* bare NiSi(010), in the setting Pnma, whose b is the shortest axis, S atom (in F2S; bonded to 2 F, and to Ni of the surface) of reacted SF4 (split into F2S (on Ni) and 2 × F (on Si)), coverage 0.89 per nm²: PBEsol ΔSCF on r²SCAN+rVV10 geometries (remark: not checked against measurements; the thin slab distorts; the surface is metastable, as it has a lower form; other products may be lower) XPS chemical shift of S 2p3/2 vs. S bonded to 4 F in SF4(g) (adsorbate-free surface work function added) -7.50 eV